Computed values

Calculations on a LaScTiIr₂(100) slab [I4̄m2, no. 119] (8.5 Å thick film) with DFT-HSE06 yield a calculated band gap of 0.0 eV.